## Pb5Mn2O9 (space group Cm)
r2SCAN+U results
theoretical band gap: 1.21 eV

## ThCuAsO (space group P4/nmm, no. 129)
r2SCAN+rVV10 results
volume: 16.4 Å³ per atom

## AgScSn2S6 (space group C2/m, no. 12)
r2SCAN results
net moment: 0.00 μB per atom

## CaSi3 (space group I4/mmm, no. 139)
r2SCAN results
bulk modulus: 62 GPa

## CaY3ON3 (space group P4/mmm)
HSE06 results
theoretical band gap: 1.35 eV

## MgNi2Sb (space group Fm-3m)
PBE results
energy of formation: -0.23 eV per atom

## Ag3Cl2F4 (space group C2/m, no. 12)
r2SCAN results
energy of formation: -1.01 eV per atom

## K4Ac7Cl25 (space group Pm)
HSEsol results
theoretical band gap: 5.93 eV